DFT results

AsIO4 (P4/n, #85)
functional: r2SCAN+D4
formation energy: -0.77 eV/atom

CsCu3Se2 (cesium copper selenide) (P-3m1, #164)
functional: the Bethe-Salpeter equation (on r2SCAN's bands)
binding energy of the lowest singlet exciton by the Bethe-Salpeter equation: 0.506 eV
height of the first bright exciton above the lowest singlet: 0.000 meV
total oscillator strength of the first bright exciton: 3.03 per nm³
best-polarised oscillator strength of the first bright exciton: 4.5 per nm³
height of the lowest singlet exciton above the lowest triplet: 64.6 meV

Li2TeCl6 (Pnnm, #58)
functional: r2SCAN+rVV10
formation energy: -1.36 eV/atom

NaLaS2 (sodium lanthanum sulfide) (Fd-3m, #227)
functional: PBEsol, Reuss's bound at 300 K
Reuss bulk modulus at 300 K by PBEsol: 39 GPa

NbO2Br (Ama2, #40)
functional: r2SCAN+rVV10
formation energy: -2.38 eV/atom

KAgCl2 (potassium silver chloride) (R-3m, #166)
functional: r2SCAN meta-GGA
remark: without LO-TO splitting
highest zone-center phonon frequency: 180 cm-1

Hf-Co-Cu-Sn compound Hf2CoCuSn2 (I-42d, #122)
functional: r2SCAN meta-GGA
volume: 18.9 Å³/atom

LiSrCuI4 (Pnma)
functional: r2SCAN+rVV10
net magnetic moment: 0.00 μB/atom

BiNbO4 (C2/c)
functional: r2SCAN meta-GGA
theoretical band gap: 2.53 eV
lab value: BiNbO4 (phase not stated): band gap 2.6 eV

ThPtGe (thorium platinum germanide) (F-43m, #216)
functional: r2SCAN meta-GGA
formation energy: -0.69 eV/atom

demicheleite-(Br) (BiSBr)
functional: r2SCAN+rVV10
lowest optical vibration: 28 cm⁻¹
highest vibration at Γ, with the longitudinal shift: 304 cm⁻¹

Rb2HgF4 (rubidium mercury fluoride) (I4/mmm, #139)
functional: HSE06 hybrid DFT
theoretical least direct gap: 5.23 eV

BaO (R3m)
functional: r2SCAN meta-GGA
electronic permittivity by r2SCAN: 3.88
lab value: BaO (Fm-3m): electronic permittivity 4 (298 K)

Rb2TeI2Cl4 (I4/m, #87)
functional: r2SCAN+rVV10
density: 3.72 g/cm³
energy above competing phases: 16 meV/atom
cohesive energy: 2.69 eV/atom

Si(OH)2F2 (P2_1/c, #14)
functional: the Bethe-Salpeter equation (on r2SCAN's bands, from G0W0's gap)
theoretical photon energy of the first bright exciton (counted from G0W0's gap): 10.23 eV

S2I2 (C2, #5)
functional: r2SCAN meta-GGA
net magnetic moment: 0.00 μB/atom